Within LDA, monoclinic Cs$_{2}$KInBr$_{3}$Cl in Pm, monoclinic (remark: doubtful: it includes the strain energy of another functional's geometry) is found to have an energy of mixing from Cs2KInBr4 and Cs2KInCl4 in the P2/m structure of 1.500 meV/atom.